{"formula": "HfSiSe", "sg": "P4/nmm", "case": "+2% biaxial strain in the (001) plane, other dimensions held", "xc": "r2SCAN", "remark": "doubtful", "E(ε) − E(0) [meV per atom]": 13.43}
{"formula": "GeHf₂O₆", "sg": "C222, orthorhombic", "case": "+2% biaxial strain in the (100) plane", "xc": "CHGNet 0.3.0 (machine-learned potential)", "E(ε) − E(0) [meV per atom]": 2.602, "mean biaxial stress (tension positive) [GPa]": 0.942}
{"formula": "MnP-type FeAs", "sg": "Pnma", "case": "+1.5% biaxial strain in the (100) plane, other dimensions held", "xc": "SevenNet-l3i5 (machine-learned potential)", "E(ε) − E(0) [meV per atom]": 4.307, "mean biaxial stress (tension positive) [GPa]": 3.314}
{"formula": "CoPt₃Al₆ intermetallic", "sg": "P3m1, trigonal", "case": "+2.4% biaxial strain in the (0001) plane, other dimensions held", "xc": "EAM (force field)", "E(ε) − E(0) [meV per atom]": 10.86, "mean biaxial stress (tension positive) [GPa]": 3.904}
{"formula": "Zr₃CN₂", "sg": "C2/m, monoclinic", "case": "+1% uniaxial strain along [100]", "xc": "SevenNet-l3i5 (machine-learned potential)", "E(ε) − E(0) [meV per atom]": 1.184, "σ_uniaxial (tensile > 0) [GPa]": 2.992}
{"formula": "calcium silver phosphide CaAgP", "sg": "P6̄2m, hexagonal", "case": "+1% uniaxial strain along [0001]", "xc": "PBE", "E(ε) − E(0) [meV per atom]": 0.574, "σ_uniaxial (tensile > 0) [GPa]": 1.009}
{"formula": "lanthanum manganese silicide LaMnSi₂", "sg": "Cmcm, orthorhombic", "case": "+1.2% biaxial strain in the (100) plane", "xc": "SevenNet-l3i5 (machine-learned potential)", "E(ε) − E(0) [meV per atom]": 2.531, "mean biaxial stress (tension positive) [GPa]": 1.762}
{"formula": "Ge3Si", "sg": "Cm", "case": "+3% biaxial strain in the (001) plane, other dimensions held", "xc": "PBEsol", "remark": "doubtful", "E(ε) − E(0) [meV per atom]": 21.14}